First-principles data

* aqueous [Ta(C2H2O3)(OH)3(H2O)], distorted octahedral, singlet, ligand bound by 1 alcohol O and 1 carboxyl O; ligand, in any protonation state: glycolate: ωB97M-V/SMD//B3LYP-D4 with no outer waters Ta charge in Knizia's intrinsic atomic orbital scheme 1.99 e, intrinsic atomic orbital charge on the glycolate ligand -1.07 e, IAO charge per coordinated OH group (avg.) -0.37 e, IAO charge on the water ligand 0.18 e, intrinsic atomic orbital (IAO) charge of the most positive hydrogen 0.442 e
* step with initial state CN* and final state C* + N* on Co (0001): harmonic transition-state theory on rev-vdW-DF2 (remark: this method missed its lab check on barriers) log10(k_1/s⁻¹), forward step, T = 200 °C -6.4, log10(k_1/s⁻¹), forward step, T = 300 °C -3.0, log10(k_1/s⁻¹), forward step, T = 400 °C -0.7, log10(k_rev/s⁻¹) at 300 °C, per site at unit coverages -0.7